Calculations on TaNbAs2 in Pm, #6 with PET-OMAD-S (machine-learned potential) yield a bulk elastic modulus of 152 GPa.

With GFN1-xTB (tight binding), we obtain for In5Ga2P4As3 in R3m, #160 a polycrystalline shear modulus in the Voigt-Reuss-Hill approximation of 20.58 GPa, an aggregate Young's modulus Y (VRH) of 55.68 GPa, an elastic constant C11 of 92.06 GPa, an elastic constant C12 of 46.33 GPa, an elastic constant C13 of 44.13 GPa and an elastic constant C33 of 115.9 GPa.

With HSE06@PBE, we obtain for ZrSi2O6 in C222, #21 (uniaxially strained by -3% along [010], zero transverse strain) a computed VBM–CBM gap of 6.8 eV.

Calculations on Ag2TaNbO6 in R3, #146 ((11-20) biaxial strain, ε = +2.4%) with r²SCAN (remark: doubtful) yield an effective mass of electrons of 0.70 m0.